Computed values

When AlVO$_4$ (I4$_1$/a) is calculated with B3LYP, the computed minimum direct energy gap is 3.776 eV.